First-principles data

Q: What does ωB97M-V/SMD//B3LYP-D4 with no outer waters give for the aqueous [Fe(C4H5NO4)(H2O)3]⁺ ion (distorted octahedral, sextet, ligand bound by 1 amine N and 2 carboxyl O; ligand, in any protonation state: iminodiacetate)?
A: The HOMO energy is -10.082 eV, the lowest unoccupied molecular orbital (LUMO) energy (state may be diffuse) is -1.511 eV, the continuum-model energy of solvation is -450.2 kJ/mol and the magnitude of the dipole moment with the center of mass as origin is 10.63 D.

Task: estimate the r²SCAN+rVV10 result for the reaction SiH2Cl2(g) → SiHCl2* + H* (dissociative adsorption) at the two atoms of one dimer (bare Si and bare Si) on clean strained-Si (001) surface (2×1, +1.5% in-plane strain) (2.44 nm² supercell) (remark: this method missed its lab check on barriers).
Answer: surface reaction barrier from the adsorbed reactant, E_act 0.24 eV and overall reaction barrier, maximum energy rise from any state to a subsequent state 0.24 eV

Task: estimate the LAK on r²SCAN geometries result for an O atom (of a hydroxyl; neighbours Ga at 1.85 Å (which has 4 O), Zn at 2.11 Å (5 O); H at 0.980 Å; 0.98 Å from the defect) at interstitial H (charge -1; as a hydroxyl; nearest metals Ga at 2.3 Å, Zn at 2.5 Å, Zn at 2.8 Å, Ga at 2.9 Å and In at 2.9 Å) in amorphous In-Ga-Zn oxide (In:Ga:Zn = 2:3:1) (remark: such values missed their lab check; a learned potential made the glass; it may ionize in a larger cell; metals trap two of the electrons, and in HSE06 such forms are almost never as stable as charge +1; the sign means little, as η is near 1).
Answer: ¹⁷O C_Q -6.24 MHz and asymmetry parameter η of the electric field gradient tensor 0.91

Task: estimate the r²SCAN molecular dynamics result for one impact of a neutral 25 eV F atom on bare Cu(111) (incident along the normal, aimed at a point 0.1 Å from the highest Cu atom, on a line that passes 0.10 Å from Cu at the top and 1.36 Å from Cu 2.1 Å below the top, slab at 0 K, depths below the host's highest atom, negative above it) (remark: the pseudopotentials make the closest collision's repulsion too low; one trajectory, not a mean).
Answer: ΔE_pot at 575.2 fs 3.40 eV

Q: What does r²SCAN+rVV10 give for the reaction SnH4(g) → SnH3* + H* (dissociative adsorption; SnH3 goes to the Ge atom and H to the Sn atom) at neighbouring atoms of two dimers in one row (bare Ge and bare Sn) on unpassivated, adsorbate-free Ge(001) surface, 2×1 (2.56 nm² supercell) (remark: not checked against measurements)?
A: The adsorption energy before reaction (negative if bound) is -0.52 eV, the reaction energy with the separated reactants as the zero of energy, to the product is -0.03 eV and the best-site reaction energy, separated reactants to product (best of the sites found) is -1.44 eV.

Q: What does RPBE on r²SCAN geometries give for Sn diffusing by the vacancy mechanism in MoN [Pnma] (Mo-site substitution plus Mo vacancy, b < c < a cell convention) (remark: the same calculation in r2SCAN missed its lab check; the perfect host can distort, which makes this less sure; a structure wasn't relaxed in its final electronic state)?
A: The Ea for diffusion at constant cv is 1.77 eV.

Task: estimate the rev-vdW-DF2 on r²SCAN+rVV10 geometries result for one N atom on suspended graphene with a hexagonal hexavacancy whose 6 edge carbons are substituted with O (at its landing site) (remark: bonds of the sheet break open).
Answer: net spin magnetic moment μs 0.00 μ_B

Task: estimate the r²SCAN-D4//ωB97X-D3(BJ) result for the gas-phase dissociative electron attachment e⁻ + Zr(NHMe)(NMe2)3 → Zr(NHMe)(NMe2)2 + NMe2⁻ (remark: not checked against measurements).
Answer: thermochemical reaction threshold ΔE(0 K) 3.07 eV

Q: What does detailed balance with unit sticking on r²SCAN+rVV10//rev-vdW-DF2 give for Cu(hfac)(vtms) adsorbed on Al/Cu-terminated θ-CuAl2(101) (hfac: hexafluoroacetylacetonate, vtms: vinyltrimethylsilane, SiC5H12) (remark: the same calculation in rev-vdW-DF2 missed its lab check on binding energies; some starts fell apart, so it may be short-lived)?
A: The log₁₀ of the desorption rate coefficient in s⁻¹ at 200 °C is -7.5, the log₁₀ of the desorption rate coefficient in s⁻¹ at 300 °C is -3.0 and the log₁₀ of the desorption rate coefficient in s⁻¹ at 400 °C is 0.1.

Task: estimate the rev-vdW-DF2 result for solid C12H37B2N5Si2 (SMILES CN(C)B(N[Si](C)(C)C)N(B(N(C)C)N(C)C)[Si](C)(C)C) (molecular solid crystallizing in P21/c, primitive cell containing 4 formula units) (remark: this method missed its lab check on differences between like compounds; this functional's sublimation energies depend on the pseudopotentials).
Answer: sublimation energy excluding zero-point and thermal contributions 119.6 kJ/mol, heat of sublimation at 298 K 115.7 kJ/mol, intermolecular cohesive energy (molecules fixed in their crystal conformation) 124.8 kJ/mol and energy change on relaxing an isolated molecule from its crystal geometry -5.2 kJ/mol

Q: What does r²SCAN on HSE06 geometries give for Hf on Al's site next to Si on Al's site in wurtzite AlN [P63mc] (charge -1, spin 1/2, about Cs symmetry, nucleus: Al with 4 N at 1.88 to 1.90 Å, 5.5 Å from the atom with the most spin, mean of 2 alike)?
A: The quadrupole coupling constant CQ(²⁷Al) is 2.36 MHz and the integrated spin magnetization in the atom's Voronoi volume is 0.004 electrons.

Q: What does harmonic transition-state theory on r²SCAN+rVV10//rev-vdW-DF2 give for the reaction Rh(CH2CHCH2)(CO)2* → Rh(CH2CHCH2)(CO)* + CO* on Si-terminated MnP-type RhSi(011) (axes b < a < c) precovered with 3.8 CH2CHCH2 per nm² (supercell area of 1.58 nm²) (remark: the same calculation in rev-vdW-DF2 missed its lab check on clean surfaces' barriers; the layer has a lower arrangement that the search missed; the layer rearranges into a higher form than its reference, and a lower one may exist; may be too fast, as any rise to the separated fragments isn't counted)?
A: The log10(kf/s⁻¹) at 200 °C is 9.7, the log10(kf/s⁻¹) at 300 °C is 10.5 and the log10(kf/s⁻¹) at 400 °C is 11.0.